Calculated properties

At the r2SCAN level, AgSiF5 in C2/c shows a ⟨V_Bader⟩(Ag) of 20.2 Å³, a ⟨V_Bader⟩(Si) of 2.3 Å³ and a ⟨V_Bader⟩(F) of 13.6 Å³.
According to r2SCAN, IrNi3Si2 in Pmc2_1 has a ⟨V_Bader⟩(Ni) of 11.0 Å³, a ⟨V_Bader⟩(Ir) of 17.4 Å³ and a ⟨V_Bader⟩(Si) of 9.5 Å³.
According to r²SCAN+U, Ag2Ni2AsO6 in C2/m has a ⟨V_Bader⟩(Ag) of 19.7 Å³, a ⟨V_Bader⟩(Ni) of 8.5 Å³, a ⟨V_Bader⟩(As) of 5.9 Å³ and a ⟨V_Bader⟩(O) of 11.7 Å³.
According to r²SCAN+rVV10, C6H16In2N2Se5 in C2/c has a ⟨V_Bader⟩(N) of 12.2 Å³, a ⟨V_Bader⟩(H) of 5.6 Å³, a ⟨V_Bader⟩(In) of 20.7 Å³, a ⟨V_Bader⟩(C) of 7.8 Å³ and a ⟨V_Bader⟩(Se) of 38.7 Å³.
According to r2SCAN, Pd3Ni in I4/mmm has a ⟨V_Bader⟩(Ni) of 11.1 Å³ and a ⟨V_Bader⟩(Pd) of 15.0 Å³.
According to r²SCAN+U+rVV10, Rb2NiHCl6 in C2/m has a ⟨V_Bader⟩(Rb) of 26.7 Å³, a ⟨V_Bader⟩(Ni) of 9.8 Å³, a ⟨V_Bader⟩(H) of 2.5 Å³ and a ⟨V_Bader⟩(Cl) of 28.2 Å³.
At the r²SCAN+rVV10 level, KCdAsCl6 in P312 shows a ⟨V_Bader⟩(K) of 21.6 Å³, a ⟨V_Bader⟩(Cd) of 15.8 Å³, a ⟨V_Bader⟩(As) of 14.1 Å³ and a ⟨V_Bader⟩(Cl) of 32.8 Å³.
According to r2SCAN, YScIr in Pnma has a ⟨V_Bader⟩(Y) of 16.6 Å³, a ⟨V_Bader⟩(Sc) of 12.1 Å³ and a ⟨V_Bader⟩(Ir) of 37.2 Å³.
According to r2SCAN, SnRhCuS4 in Imma has a ⟨V_Bader⟩(Cu) of 14.7 Å³, a ⟨V_Bader⟩(Rh) of 14.1 Å³, a ⟨V_Bader⟩(Sn) of 14.3 Å³ and a ⟨V_Bader⟩(S) of 21.9 Å³.
At the r²SCAN+rVV10 level, orthorhombic thallium iodide shows a ⟨V_Bader⟩(Tl) of 30.8 Å³ and a ⟨V_Bader⟩(I) of 45.6 Å³.
According to r²SCAN+rVV10, C4H11AuBIN2 in P-1 has a ⟨V_Bader⟩(N) of 13.0 Å³, a ⟨V_Bader⟩(H) of 7.2 Å³, a ⟨V_Bader⟩(Au) of 28.8 Å³, a ⟨V_Bader⟩(B) of 2.4 Å³, a ⟨V_Bader⟩(C) of 9.8 Å³ and a ⟨V_Bader⟩(I) of 50.3 Å³.
At the r2SCAN level, Rh4MoTi5 in P4/mmm shows a ⟨V_Bader⟩(Ti) of 9.7 Å³, a ⟨V_Bader⟩(Mo) of 20.0 Å³ and a ⟨V_Bader⟩(Rh) of 20.2 Å³.
At the r2SCAN level, Sn7Hf10 in P-31m shows a ⟨V_Bader⟩(Hf) of 17.5 Å³ and a ⟨V_Bader⟩(Sn) of 28.1 Å³.
At the r2SCAN level, Cu5Ga4 in P-1 shows a ⟨V_Bader⟩(Cu) of 12.5 Å³ and a ⟨V_Bader⟩(Ga) of 13.8 Å³.
At the r2SCAN level, La2AuGe3 in Imm2 shows a ⟨V_Bader⟩(La) of 23.2 Å³, a ⟨V_Bader⟩(Au) of 27.3 Å³ and a ⟨V_Bader⟩(Ge) of 23.3 Å³.
At the r²SCAN+rVV10 level, VYSeS3 in P-1 shows a ⟨V_Bader⟩(Y) of 14.7 Å³, a ⟨V_Bader⟩(V) of 9.8 Å³, a ⟨V_Bader⟩(Se) of 36.5 Å³ and a ⟨V_Bader⟩(S) of 29.9 Å³.
At the r²SCAN+rVV10 level, BiPt2Sr2 in C2/c shows a ⟨V_Bader⟩(Sr) of 18.8 Å³, a ⟨V_Bader⟩(Pt) of 28.6 Å³ and a ⟨V_Bader⟩(Bi) of 31.9 Å³.
At the r²SCAN+rVV10 level, Rb2PdBi2 in Cmcm shows a ⟨V_Bader⟩(Rb) of 30.6 Å³, a ⟨V_Bader⟩(Pd) of 25.0 Å³ and a ⟨V_Bader⟩(Bi) of 47.6 Å³.
At the r2SCAN level, Ga2TiHf in P4/mmm shows a ⟨V_Bader⟩(Hf) of 16.1 Å³, a ⟨V_Bader⟩(Ti) of 12.2 Å³ and a ⟨V_Bader⟩(Ga) of 19.5 Å³.
According to r2SCAN, Sr2Ag3Al4Si in P-4m2 has a ⟨V_Bader⟩(Sr) of 19.2 Å³, a ⟨V_Bader⟩(Ag) of 29.6 Å³, a ⟨V_Bader⟩(Al) of 14.7 Å³ and a ⟨V_Bader⟩(Si) of 28.7 Å³.
At the r2SCAN level, GaPt4Mn3 in I4/mmm shows a ⟨V_Bader⟩(Mn) of 10.1 Å³, a ⟨V_Bader⟩(Pt) of 19.1 Å³ and a ⟨V_Bader⟩(Ga) of 11.0 Å³.
According to r2SCAN, Pd3NiP2 in Ibam has a ⟨V_Bader⟩(Ni) of 9.8 Å³, a ⟨V_Bader⟩(Pd) of 15.7 Å³ and a ⟨V_Bader⟩(P) of 13.7 Å³.
At the r²SCAN+rVV10 level, NaLiTeCl6 in P-31c shows a ⟨V_Bader⟩(Na) of 9.4 Å³, a ⟨V_Bader⟩(Li) of 3.6 Å³, a ⟨V_Bader⟩(Te) of 17.1 Å³ and a ⟨V_Bader⟩(Cl) of 31.6 Å³.
According to r2SCAN, Mg2Sc3 in P4/mmm has a ⟨V_Bader⟩(Sc) of 20.0 Å³ and a ⟨V_Bader⟩(Mg) of 28.1 Å³.